DFT results

With r2SCAN+rVV10, we obtain for Au7Mg [Fm-3m, cubic] a bulk elastic modulus of 150 GPa.
With r2SCAN meta-GGA, we obtain for Hf2TaN4 [Fd-3m] a surface energy of the easiest face's energetically favored termination at the upper limit of the N chemical potential of 1.19 J/m².
With r2SCAN+rVV10, we obtain for Sn2InNa [P212121, orthorhombic] a ρ of 5.28 g/cm3, a formation energy with respect to competing phases of 5 meV/atom and an atomisation energy per atom of 2.89 eV atom⁻¹.
Calculations on hexagonal InHoO3 with HSE06 hybrid DFT (remark: 4f levels left out) yield a calculated lowest direct bandgap of 3.76 eV and a calculated SOC-corrected band gap of 3.49 eV.
Calculations on PtCd8Hg7Te8S8 [P1, triclinic] (non-spin-polarized) with r2SCAN+rVV10 yield a calculated energy band gap of 0.00 eV.
Calculations on the (001) surface plane of Sn2CaBa [Amm2, orthorhombic] with r2SCAN meta-GGA yield a surface energy per unit area of 0.34 J/m².
With r2SCAN meta-GGA, we obtain for Bi2BaO4 [C2/m, monoclinic] an E_f of -1.83 eV atom⁻¹.
With r2SCAN+rVV10, we obtain for the (101) surface of YIrGe [Pnma] a surface energy per unit area of 1.50 J/m².